Calculated properties

Q: What does PBE0-D3(BJ)/SMD//B3LYP-D4 give for the aqueous cleavage of the Si-O bond of Si(OSiH3)F2-OSiH3 (a cluster model of SiO2) by HF (4 further explicit waters, etchant at 1 mol/L, associative path) (remark: this method missed its lab check)?
A: The ΔG(separated reactants → reactant complex) at 25 °C is 31.5 kJ/mol, the first transition-state free energy referenced to the reactants at infinite separation (silicon–fluorine bond formation, 25 °C) is 42.0 kJ/mol, the ΔG of the first intermediate (adduct) vs. separated reactants at 25 °C is 20.6 kJ/mol, the Gibbs energy of the Si–O bond-forming transition state (TS2) at 25 °C measured from the reactants at infinite separation is 53.1 kJ/mol, the relative free energy at 25 °C of the adduct formed as the second intermediate, with the sum of the isolated reactants set to zero is 48.8 kJ/mol and the Gibbs free energy change for forming the third intermediate (adduct) from the isolated reactants at 25 °C is 41.4 kJ/mol.

Task: estimate the ωB97M-V/C-PCM//B3LYP-D4 result for the aqueous cleavage of the Ge-H bond of GeH(SiH3)F-H (a cluster model of SiGe) by F⁻ (3 further explicit waters, etchant at 1 mol/L, associative path) (remark: this method missed its lab check).
Answer: ΔG(separated reactants → reactant complex) at 25 °C 42.2 kJ/mol, ΔG‡(TS1) relative to separated reactants (Ge–O formation + 2 H transfers, 25 °C) 53.9 kJ/mol, Gibbs energy of the addition intermediate at 25 °C measured from the isolated reactants 29.8 kJ/mol, Gibbs energy of the second transition state relative to the separated reactants (Ge-F forms, Ge-H breaks and 2 H transfers, 25 °C) 140.7 kJ/mol and relative free energy of the product complex (PC) at 25 °C, with the sum of the isolated reactants set to zero -16.0 kJ/mol

Q: What does ωB97M-V/C-PCM//B3LYP-D4 give for the aqueous cleavage of the Si-O bond of Si(OSiH3)F2-OSiH3 (a cluster model of SiO2) by water (helped by NH4⁺) (plus 3 explicit H2O, etchant conc. 1 M, proceeding associatively) (remark: this method missed its lab check)?
A: The ΔG(separated reactants → reactant complex) at 25 °C is 39.4 kJ/mol, the first transition-state free energy referenced to the reactants at infinite separation (silicon–oxygen bond formation, 25 °C) is 53.6 kJ/mol, the ΔG of the first intermediate (adduct) vs. separated reactants at 25 °C is 52.5 kJ/mol, the ΔG of TS2 vs. separated reactants (H transfer, 25 °C) is 59.0 kJ/mol, the relative free energy at 25 °C of the adduct formed as the second intermediate, with the sum of the isolated reactants set to zero is 58.4 kJ/mol and the Gibbs free energy change for forming the third intermediate (adduct) from the isolated reactants at 25 °C is 59.5 kJ/mol.

Q: What does r2SCAN-D4/SMD//B3LYP-D4 give for the reaction of the F⁻ anion with Ge(SiH3)(OH)2–SiH3 (model compound for SiGe) that cleaves the Ge–Si linkage in water (plus 2 explicit H2O, etchant conc. 1 M, proceeding associatively) (remark: this method missed its lab check)?
A: The ΔG(separated reactants → reactant complex) at 25 °C is -0.3 kJ/mol, the first transition-state free energy referenced to the reactants at infinite separation (germanium–fluorine bond formation, 25 °C) is 26.6 kJ/mol, the ΔG of the first intermediate (adduct) vs. separated reactants at 25 °C is 20.5 kJ/mol, the G(TS2) − G(separated reactants) for the Ge–Si bond-breaking step at 25 °C is 103.3 kJ/mol, the Gibbs free energy of the second intermediate (bond cleaved, new group on the central atom) relative to the separated reactants at 25 °C is 96.2 kJ/mol and the G(TS3, H transfer) − G(isolated reactants) at 25 °C is 91.0 kJ/mol.

Q: What does PBE0-D3(BJ)/SMD//B3LYP-D4 give for the aqueous cleavage of the Ge-Si bond of GeH(SiH3)F-SiH3 (a cluster model of SiGe) by OH⁻ (3 further explicit waters, etchant at 1 mol/L, associative path) (remark: this method missed its lab check)?
A: The ΔG(separated reactants → reactant complex) at 25 °C is 33.9 kJ/mol, the ΔG of the first intermediate (adduct) vs. separated reactants at 25 °C is -2.4 kJ/mol, the Gibbs free energy of the second intermediate (bond cleaved, new group on the central atom) relative to the separated reactants at 25 °C is 89.9 kJ/mol, the G(TS3, H transfer) − G(isolated reactants) at 25 °C is 94.0 kJ/mol and the relative free energy of the product complex (PC) at 25 °C, with the sum of the isolated reactants set to zero is -8.4 kJ/mol.

Q: What does PBE0-D3(BJ)/SMD//B3LYP-D4 give for the reaction of the F⁻ anion with the silicon nitride model compound Si(NH2)F2-N(SiH3)2 to break the Si–N bond under aqueous conditions (plus 3 explicit H2O, etchant conc. 1 M, proceeding associatively) (remark: this method missed its lab check)?
A: The ΔG(separated reactants → reactant complex) at 25 °C is 27.1 kJ/mol, the first transition-state free energy referenced to the reactants at infinite separation (silicon–fluorine bond formation, 25 °C) is 44.6 kJ/mol, the ΔG of the first intermediate (adduct) vs. separated reactants at 25 °C is -8.4 kJ/mol, the ΔG(isolated reactants → TS2) at 25 °C (Si-O formation and 2 H transfers in TS2) is 50.1 kJ/mol, the relative free energy at 25 °C of the adduct formed as the second intermediate, with the sum of the isolated reactants set to zero is -28.8 kJ/mol and the Gibbs free energy change for forming the third intermediate (adduct) from the isolated reactants at 25 °C is 30.3 kJ/mol.

Task: estimate the LC-ωPBE-D3(BJ)/SMD//B3LYP-D4 result for Si–H bond cleavage in the silicon cluster model Si(SiH3)3-H by H2F3⁻ in aqueous solution (plus 3 explicit H2O, etchant conc. 1 M, proceeding associatively) (remark: this method missed its lab check).
Answer: ΔG(separated reactants → reactant complex) at 25 °C 32.6 kJ/mol, ΔG‡(TS1) relative to separated reactants (Si–F formation + 3 H transfers, 25 °C) 88.0 kJ/mol, Gibbs energy of the addition intermediate at 25 °C measured from the isolated reactants 77.6 kJ/mol, ΔG_TS2 (Si-H breaking + H transfer, T = 25 °C, relative to the free reactants) 91.7 kJ/mol and relative free energy of the product complex (PC) at 25 °C, with the sum of the isolated reactants set to zero -12.4 kJ/mol

Task: estimate the DLPNO-CCSD(T)/CBS//B3LYP-D4 plus ωB97M-V/SMD solvation result for the aqueous cleavage of the Si-H bond of SiH(SiH3)2-H (a cluster model of silicon) by HO2⁻ (keeping its O-O bond) (3 further explicit waters, etchant at 1 mol/L, associative path) (remark: this method missed its lab check).
Answer: ΔG(separated reactants → reactant complex) at 25 °C 27.3 kJ/mol, first transition-state free energy referenced to the reactants at infinite separation (silicon–oxygen bond formation, 25 °C) 35.3 kJ/mol, Gibbs energy of the addition intermediate at 25 °C measured from the isolated reactants 26.1 kJ/mol, ΔG_TS2 (Si-H breaking + H transfer, T = 25 °C, relative to the free reactants) 80.7 kJ/mol and relative free energy of the product complex (PC) at 25 °C, with the sum of the isolated reactants set to zero -34.2 kJ/mol

Task: estimate the ωB97M-V/C-PCM//B3LYP-D4 result for the aqueous cleavage of the P-O bond of [PH(O)2-OCH2CH3]⁻ by acid hydrolysis with H3O⁺ (direct reaction in 1 M etchant without forming an adduct, 3 extra explicit solvent waters) (remark: this method missed its lab check).
Answer: ΔG(separated reactants → reactant complex) at 25 °C -14.6 kJ/mol, Gibbs free energy of the transition state (P–O formation, P–O cleavage and 2 H transfers) relative to the separated reactants at 25 °C 85.6 kJ/mol and relative free energy of the product complex (PC) at 25 °C, with the sum of the isolated reactants set to zero -40.9 kJ/mol

Task: estimate the ωB97M-V/SMD//B3LYP-D4 result for oxidative attack of HO2⁻ on the Ge–H bond of the germanium model cluster GeH(GeH3)(OH)-H in water (3 additional explicit water molecules, 1 M etchant, stepwise oxidation) (remark: this method missed its lab check).
Answer: ΔG(separated reactants → reactant complex) at 25 °C 13.5 kJ/mol, Gibbs energy of the addition intermediate at 25 °C measured from the isolated reactants 14.3 kJ/mol and relative free energy of the product complex (PC) at 25 °C, with the sum of the isolated reactants set to zero -356.0 kJ/mol

Q: What does ωB97M-V/C-PCM//B3LYP-D4 give for the aqueous cleavage of the Si-O bond of SiH(OH)2-OSiH3 (a cluster model of hydrogen silsesquioxane) by HF (3 further explicit waters, etchant at 1 mol/L, associative path) (remark: this method missed its lab check)?
A: The ΔG(separated reactants → reactant complex) at 25 °C is 23.2 kJ/mol, the relative Gibbs energy of TS1 (Si-F bond forming and H transfer, 25 °C, separated reactants taken as zero) is 60.2 kJ/mol, the ΔG of the first intermediate (adduct) vs. separated reactants at 25 °C is 47.5 kJ/mol, the relative free energy at 25 °C of the adduct formed as the second intermediate, with the sum of the isolated reactants set to zero is 32.8 kJ/mol and the relative free energy of the product complex (PC) at 25 °C, with the sum of the isolated reactants set to zero is 12.3 kJ/mol.

Task: estimate the ωB97M-V/SMD//B3LYP-D4 result for aqueous Si–N hydrolysis (cluster: Si(CH2SiH3)(OH)2-NHSiH3, model for: SiCN, reagent: H2O, assisting species: H3PO4) (plus 3 explicit H2O, etchant conc. 1 M, proceeding associatively) (remark: this method missed its lab check).
Answer: ΔG(separated reactants → reactant complex) at 25 °C 28.4 kJ/mol, first transition-state free energy referenced to the reactants at infinite separation (silicon–oxygen bond formation, 25 °C) 41.8 kJ/mol, ΔG of the first intermediate (adduct) vs. separated reactants at 25 °C 31.1 kJ/mol, relative free energy at 25 °C of the adduct formed as the second intermediate, with the sum of the isolated reactants set to zero 24.8 kJ/mol, G(TS3, Si-N breaking) − ΣG(isolated reactants) at 25 °C 27.0 kJ/mol and relative free energy of the product complex (PC) at 25 °C, with the sum of the isolated reactants set to zero -30.8 kJ/mol

Q: What does ωB97M-V/C-PCM//B3LYP-D4 give for HF attack on a SiF3-OSiH3 cluster representing SiO2 with Si–O bond rupture in aqueous medium (plus 3 explicit H2O, etchant conc. 1 M, proceeding associatively) (remark: this method missed its lab check)?
A: The ΔG(separated reactants → reactant complex) at 25 °C is 29.6 kJ/mol, the ΔG‡(TS1) relative to separated reactants (Si–F formation + 2 H transfers, 25 °C) is 44.2 kJ/mol, the ΔG of the first intermediate (adduct) vs. separated reactants at 25 °C is 14.0 kJ/mol, the Gibbs free energy ΔG at 25 °C of the second transition state, in which the Si–O bond forms and hydrogen is transferred, referenced to infinitely separated reactants is 33.6 kJ/mol, the relative free energy at 25 °C of the adduct formed as the second intermediate, with the sum of the isolated reactants set to zero is 25.5 kJ/mol and the Gibbs free energy change for forming the third intermediate (adduct) from the isolated reactants at 25 °C is 8.4 kJ/mol.

Task: estimate the PBE0-D3(BJ)/SMD//B3LYP-D4 result for Si-O bond breaking by liquid water in a cluster model of HSQ (SiH2(OSiH3)-OSiH3) (pure water, 3 explicit water molecules added, via the associative pathway) (remark: this method missed its lab check).
Answer: ΔG(separated reactants → reactant complex) at 25 °C 24.4 kJ/mol, ΔG of the first intermediate (adduct) vs. separated reactants at 25 °C 47.8 kJ/mol, ΔG of TS2 vs. separated reactants (H transfer, 25 °C) 69.0 kJ/mol, relative free energy at 25 °C of the adduct formed as the second intermediate, with the sum of the isolated reactants set to zero 67.9 kJ/mol and relative free energy of the product complex (PC) at 25 °C, with the sum of the isolated reactants set to zero 25.8 kJ/mol

Task: estimate the ωB97M-V/SMD//B3LYP-D4 result for Si-N bond scission by aqueous HF in Si(NH2)F2-NHSiH3 (a model cluster for Si3N4) (plus 3 explicit H2O, etchant conc. 1 M, proceeding associatively) (remark: this method missed its lab check).
Answer: ΔG(separated reactants → reactant complex) at 25 °C 25.5 kJ/mol, ΔG‡(TS1) relative to separated reactants (Si–F formation + 4 H transfers, 25 °C) 38.6 kJ/mol, ΔG of the first intermediate (adduct) vs. separated reactants at 25 °C -47.2 kJ/mol, Gibbs energy of the Si–O bond-forming transition state (TS2) at 25 °C measured from the reactants at infinite separation -20.0 kJ/mol, relative free energy at 25 °C of the adduct formed as the second intermediate, with the sum of the isolated reactants set to zero -33.0 kJ/mol and free energy at 25 °C of the third activated complex (3 hydrogen transfers) with the separated reactants taken as zero -12.1 kJ/mol

Task: estimate the ωB97M-V/C-PCM//B3LYP-D4 result for oxidation by aqueous HO2⁻ of the Si–H bond in silicon modeled as a Si(SiH3)F2–H cluster (3 additional explicit water molecules, 1 M etchant, stepwise oxidation) (remark: this method missed its lab check).
Answer: ΔG(separated reactants → reactant complex) at 25 °C 15.6 kJ/mol, Gibbs energy of the addition intermediate at 25 °C measured from the isolated reactants -58.4 kJ/mol and relative free energy of the product complex (PC) at 25 °C, with the sum of the isolated reactants set to zero -505.5 kJ/mol